{"compound": "Pd₂GeSb", "space_group": "P2₁/m", "method": "r2SCAN meta-GGA", "ΔEf [eV/atom]": -0.38}
{"compound": "HfBeSi", "space_group": "P6₃/mmc", "system": "ion: H, by: interstitial, directions: 1", "method": "r²SCAN (on a learned potential's structures, which DFT didn't relax again where its forces were small, with any size correction from that potential's own relaxations)", "Em (H_i, lowest-barrier path) [eV]": 0.5}